F1 Nb1 O4 Se1 (P2₁/c, no. 14)
functional: r2SCAN+rVV10
mean atomic volume: 14.6 Å^3/atom